Calculated properties

1. diamond cubic Si, complex of a substitutional Zn atom and a substitutional N atom (ZnSi–NSi), charge 0, spin 1/2, about Cs symmetry, nucleus: Si with 4 Si at 2.36 to 2.38 Å, 3.86 Å from the atom with the most spin, mean of 2 alike: HSE06 atomic spin population (Voronoi partitioning) 0.032 electrons, PAW-sphere s spin population of the atom 0.002 electrons, PAW-sphere p spin population of the atom 0.013 electrons, d contribution to the site's PAW-sphere spin magnetisation 0.001 electrons